Compound  Symmetry  Functional  Result
Lu2TiO5 (lutetium titanium oxide)  Ama2, no. 40  hybrid DFT (HSE06)  theoretical least direct gap 4.95 eV
CuAu-ordered Ga0.5Al0.5As  P-4m2, no. 115  r²SCAN+rVV10  volume 22.6 Å³ per atom
La2B4O9  P-1, no. 2  r²SCAN+rVV10  energy of formation -3.15 eV per atom
La2Te (lanthanum telluride)  R-3m, no. 166  r²SCAN, from the optical spectrum  plasma energy of the free electrons 1.39 eV